| crystal | space group | system | method | result |
|---|---|---|---|---|
| Ta2IrCo5 | Amm2 | -2.4% biaxial strain in the (010) plane | PBE | computed band gap 0.0 eV |
| bcc Nb | - | - | WC | DOS within ~0.2 eV of E_F 1.480 states/eV per atom; average v_F 5.737 10⁵ m/s |